DFT results

1. amorphous InGaZnO_x (In/Ga/Zn molar ratio 5/1/6), Zn atom (neighbours O at 1.91, 1.98, 1.98 and 2.34 Å; nearest metal Zn at 3.05 Å), melt-quench model no. 2, without defects: r²SCAN ΔSCF (remark: not checked against measurements; a learned potential made the glass) ΔBE(Zn 2p) relative to the Zn mean in the defect-free film 0.36 eV
2. monoclinic HfO₂, Hfᵢ center, M_tot = 0 μ_B at q = 0, M_tot = 1 μ_B at q = -1: HISS (remark: a lower electronic state was found; such values missed their lab check) E_rel (q = 0, from the q = -1 geometry) 0.75 eV, Huang–Rhys factor on the q = 0 potential energy surface, starting from the q = -1 structure 45, 1D effective phonon energy ħΩ, charge 0, 0/-1 CCD 11 meV, 1D effective phonon energy ħΩ, charge -1, 0/-1 CCD 17 meV
3. isolated neutral Ne–Tl atom pair, lowest-energy state found, classical scattering from the repulsive branch, as a function of c.m. collision energy: scalar-relativistic CCSD(T) (remark: not checked against measurements) momentum-transport cross section for collisions at 100 eV 3.78 Å², momentum-transport cross section for collisions at 300 eV 2.26 Å², momentum-transport cross section for collisions at 1000 eV 1.15 Å², momentum-transport cross section for collisions at 3000 eV 0.566 Å²
4. OH⁻-mediated Ge–Si bond scission in the SiGe model cluster Ge(SiH₃)(OH)₂-SiH₃ in water, 3 added explicit waters, c(etchant) = 1 mol/L, along the associative path: ωB97M-V/SMD//B3LYP-D4 (remark: this method missed its lab check; the change with temperature is unreliable; ωB97M-V's barriers for Ge and SiGe are far above those from measured etch rates) Δ‡G at 80 °C (greatest increase from the reactants or any preceding local minimum) 87.9 kJ mol⁻¹, decadic logarithm of the Eyring–Polanyi rate per bond in s⁻¹ at 80 °C with etchant at 1 mol dm⁻³ -0.1